Computed values

La2Ni2Ga3Al in #65; DFT-r2SCAN (remark: doubtful: it includes the strain energy of another functional's geometry); formation energy from the elements -0.66 eV per atom
SnO (tin(II) oxide) in #31, nanosheet, 3 layers; DFT (LDA); ionization potential 5.28 eV [experiment: SnO (P4/nmm): ionisation energy 4.65 eV (film, p-type, measured in air, photoelectron spectroscopy in air)]
PdTe2 (palladium ditelluride), (10-10) surface slab, about 10 Å thick; DFT-PBEsol; E_vac − E_F 4.86 eV
NiAl (nickel monoaluminide) in #166, (10-10) surface, 6.2 Å film; DFT-PBE; electronic DOS in a window of about ±0.2 eV centered on the Fermi energy 0.623 states/eV per atom
ε-FeSi-type nickel monosilicide(001) surface, 11.2 Å film; r2SCAN+rVV10 (remark: doubtful: it includes the strain energy of another functional's geometry); γ_surf 1.18 J m⁻²
HfTiSi4 in F222, (110) surface, 8.5 Å film; RPBE; E_vac − E_F 3.67 eV
Ga2AlSbAs2(100) surface in #44, 8.3 Å film; DFT-HSE06; calculated direct band gap 1.503 eV
Ag2In3, (0001) surface slab, about 12 Å thick; WC (remark: doubtful); electronic DOS in a window of about ±0.2 eV centered on the Fermi energy 0.508 states/eV per atom
HfPb2Si3N8 in #6; DFT-PBE (remark: doubtful: the cell and its end members may not have kept one structure); Pb3Si3N8–Hf3Si3N8 mixing energy (P-6 endmembers as reference) 0.471 meV/atom
ScInN2 in C2/m; DFT (LDA); minimum interatomic distance 2.210 angstrom
Cd5ZnS6 in #156, neutral S vacancy defect (Vac_{S}) (site 3 of 6), 48-atom cell, from the pure elements; revPBE+D3(BJ) (remark: doubtful: it includes the strain energy of another functional's geometry); E_f 3.03 eV
NbSiC2 in #160; DFT-PBEsol; electronic DOS in a window of about ±0.4 eV centered on the Fermi energy 0.398 states/eV per atom